DFT results

CCSD(T)//PBE0-D3(BJ) predicts that the gas-phase reaction BaCp2 → BaCp + Cp (remark: not checked against measurements) has a bond strength as the dissociation enthalpy at T = 298 K of 371.0 kJ mol⁻¹.
PBE0-D3(BJ) gives the gas-phase reaction Zr(iBu)Cl3 → ZrCl3 + iBu (remark: not checked against measurements) a bond strength as the dissociation enthalpy at T = 298 K of 277.2 kJ mol⁻¹ and an entropy change of the reaction at 298 K and 1 bar of 190 J/(mol K).
CCSD(T)//PBE0-D3(BJ) gives the gas-phase reaction AuCl → Au + Cl (remark: not checked against measurements) a bond strength as the dissociation enthalpy at T = 298 K of 280.7 kJ mol⁻¹.
ωB97M(2)//PBE0-D3(BJ) predicts that the gas-phase reaction Ti(NMe2)3(iPr-amd) → Ti(NMe2)3 + iPr-amd (iPr-amd: N,N'-diisopropylacetamidinato) (remark: not checked against measurements) has a bond strength as the dissociation enthalpy at T = 298 K of 399.9 kJ mol⁻¹.
CCSD(T)//PBE0-D3(BJ) predicts that the gas-phase reaction GaMe2(OiPr) → GaMe2 + OiPr (remark: not checked against measurements) has a bond strength as the dissociation enthalpy at T = 298 K of 417.7 kJ mol⁻¹.
r2SCAN-D4//PBE0-D3(BJ) gives the gas-phase reaction Cr(CO)5(PF3) → Cr(CO)4(PF3) + CO (remark: this method missed its lab check) a bond strength as the dissociation enthalpy at T = 298 K of 194.8 kJ mol⁻¹.
r2SCAN-D4//PBE0-D3(BJ) predicts that the gas-phase reaction SiH2(PH3) → SiH2 + PH3 (remark: not checked against measurements) has a bond strength as the dissociation enthalpy at T = 298 K of 126.1 kJ mol⁻¹.
ωB97M(2)//PBE0-D3(BJ) predicts that the gas-phase reaction Ga(iPr-fmd) → Ga + iPr-fmd (iPr-fmd: N,N'-diisopropylformamidinato) (remark: not checked against measurements) has a bond strength as the dissociation enthalpy at T = 298 K of 359.6 kJ mol⁻¹.
ωB97M-V//PBE0-D3(BJ) predicts that the gas-phase reaction TiF4(SMe2) → TiF4 + Me2S (remark: not checked against measurements) has a bond strength as the dissociation enthalpy at T = 298 K of 49.5 kJ mol⁻¹, a free energy change ΔG for the reaction at 298 K, 1 bar of 7 kJ mol⁻¹, a free energy change ΔG for the reaction at 500 K, 1 bar of -24 kJ mol⁻¹ and a free energy change ΔG for the reaction at 700 K, 1 bar of -54 kJ mol⁻¹.
ωB97M-V//PBE0-D3(BJ) gives the gas-phase reaction VF → V + F (remark: a ground state's spin is unsure) a bond strength as the dissociation enthalpy at T = 298 K of 541.1 kJ mol⁻¹, a free energy change ΔG for the reaction at 298 K, 1 bar of 512 kJ mol⁻¹, a free energy change ΔG for the reaction at 500 K, 1 bar of 491 kJ mol⁻¹ and a free energy change ΔG for the reaction at 700 K, 1 bar of 470 kJ mol⁻¹.
ωB97M(2)//PBE0-D3(BJ) gives the gas-phase reaction InH2(OH) → InH2 + OH (remark: not checked against measurements) a bond strength as the dissociation enthalpy at T = 298 K of 393.1 kJ mol⁻¹.
ωB97M(2)//PBE0-D3(BJ) gives the gas-phase reaction Ga(Me-amd)3 → Ga(Me-amd)2 + Me-amd (Me-amd: N,N'-dimethylacetamidinato) (remark: not checked against measurements) a bond strength as the dissociation enthalpy at T = 298 K of 364.2 kJ mol⁻¹.
CCSD(T)//PBE0-D3(BJ) predicts that the gas-phase reaction IrCp(CO)(NMe3) → IrCp(NMe3) + CO (remark: not checked against measurements; a species has a lower, rearranged form) has a bond strength as the dissociation enthalpy at T = 298 K of 276.6 kJ mol⁻¹.
ωB97M-V//PBE0-D3(BJ) gives the gas-phase reaction BPh3 → BPh2 + Ph (remark: not checked against measurements) a bond strength as the dissociation enthalpy at T = 298 K of 498.8 kJ mol⁻¹, a free energy change ΔG for the reaction at 298 K, 1 bar of 434 kJ mol⁻¹, a free energy change ΔG for the reaction at 500 K, 1 bar of 388 kJ mol⁻¹ and a free energy change ΔG for the reaction at 700 K, 1 bar of 343 kJ mol⁻¹.
r2SCAN-D4//PBE0-D3(BJ) gives the gas-phase reaction ZnMe(StBu) → ZnMe + StBu (remark: not checked against measurements) a bond strength as the dissociation enthalpy at T = 298 K of 329.4 kJ mol⁻¹.
PBE0-D3(BJ) gives the gas-phase reaction BMe2(OSiH3) → BMe2 + OSiH3 (remark: not checked against measurements) a bond strength as the dissociation enthalpy at T = 298 K of 601.7 kJ mol⁻¹ and an entropy change of the reaction at 298 K and 1 bar of 168 J/(mol K).
ωB97M-V//PBE0-D3(BJ) predicts that the gas-phase reaction Mo(vinyl)F5 → MoF5 + vinyl (remark: not checked against measurements) has a bond strength as the dissociation enthalpy at T = 298 K of 127.6 kJ mol⁻¹, a free energy change ΔG for the reaction at 298 K, 1 bar of 69 kJ mol⁻¹, a free energy change ΔG for the reaction at 500 K, 1 bar of 29 kJ mol⁻¹ and a free energy change ΔG for the reaction at 700 K, 1 bar of -10 kJ mol⁻¹.
r2SCAN-D4//PBE0-D3(BJ) predicts that the gas-phase reaction BiCl2(NMe2) → BiCl2 + NMe2 (remark: not checked against measurements) has a bond strength as the dissociation enthalpy at T = 298 K of 169.9 kJ mol⁻¹.
PBE0-D3(BJ) gives the gas-phase reaction Sn(NMe2)(OiPr)3 → Sn(OiPr)3 + NMe2 (remark: not checked against measurements) a bond strength as the dissociation enthalpy at T = 298 K of 229.9 kJ mol⁻¹ and an entropy change of the reaction at 298 K and 1 bar of 190 J/(mol K).
PBE0-D3(BJ) predicts that the gas-phase reaction W(OtBu)5 → W(OtBu)4 + OtBu (remark: not checked against measurements) has a bond strength as the dissociation enthalpy at T = 298 K of 280.2 kJ mol⁻¹ and an entropy change of the reaction at 298 K and 1 bar of 228 J/(mol K).
ωB97M(2)//PBE0-D3(BJ) predicts that the gas-phase reaction Sc(iPrCp)3 → Sc(iPrCp)2 + iPrCp (remark: not checked against measurements) has a bond strength as the dissociation enthalpy at T = 298 K of 322.5 kJ mol⁻¹.
PBE0-D3(BJ) gives the gas-phase reaction YCl2(SH) → YCl2 + SH (remark: not checked against measurements) a bond strength as the dissociation enthalpy at T = 298 K of 387.5 kJ mol⁻¹ and an entropy change of the reaction at 298 K and 1 bar of 137 J/(mol K).
CCSD(T)//PBE0-D3(BJ) predicts that the gas-phase reaction BiCl2(OEt) → BiCl2 + OEt (remark: not checked against measurements) has a bond strength as the dissociation enthalpy at T = 298 K of 263.2 kJ mol⁻¹.
ωB97M(2)//PBE0-D3(BJ) gives the gas-phase reaction HfCl3(OH) → HfCl2(OH) + Cl (remark: not checked against measurements) a bond strength as the dissociation enthalpy at T = 298 K of 505.7 kJ mol⁻¹.
PBE0-D3(BJ) predicts that the gas-phase reaction IrCp(C2H4)(CO) → IrCp(C2H4) + CO (remark: not checked against measurements) has a bond strength as the dissociation enthalpy at T = 298 K of 268.7 kJ mol⁻¹ and an entropy change of the reaction at 298 K and 1 bar of 159 J/(mol K).
CCSD(T)//PBE0-D3(BJ) predicts that the gas-phase reaction GaF3(OH2) → GaF3 + H2O has a bond strength as the dissociation enthalpy at T = 298 K of 102.9 kJ mol⁻¹.
PBE0-D3(BJ) predicts that the gas-phase reaction BMe2(NEt2) → BMe(NEt2) + Me (remark: not checked against measurements) has a bond strength as the dissociation enthalpy at T = 298 K of 414.5 kJ mol⁻¹ and an entropy change of the reaction at 298 K and 1 bar of 170 J/(mol K).
r2SCAN-D4//PBE0-D3(BJ) gives the gas-phase reaction GaMe2Ph → GaMe2 + Ph (remark: not checked against measurements) a bond strength as the dissociation enthalpy at T = 298 K of 336.3 kJ mol⁻¹.
r2SCAN-D4//PBE0-D3(BJ) gives the gas-phase reaction Ba(NEtMe)2 → Ba(NEtMe) + NEtMe (remark: not checked against measurements) a bond strength as the dissociation enthalpy at T = 298 K of 245.5 kJ mol⁻¹.
PBE0-D3(BJ) predicts that the gas-phase reaction SiH2(CO) → SiH2 + CO (remark: not checked against measurements) has a bond strength as the dissociation enthalpy at T = 298 K of 137.1 kJ mol⁻¹ and an entropy change of the reaction at 298 K and 1 bar of 134 J/(mol K).
r2SCAN-D4//PBE0-D3(BJ) predicts that the gas-phase reaction NiCl2(tmeda) → NiCl(tmeda) + Cl (tmeda: tetramethylethylenediamine) has a bond strength as the dissociation enthalpy at T = 298 K of 370.9 kJ mol⁻¹.
CCSD(T)//PBE0-D3(BJ) predicts that the gas-phase reaction Sb(CF3)3 → Sb(CF3)2 + CF3 has a bond strength as the dissociation enthalpy at T = 298 K of 226.0 kJ mol⁻¹.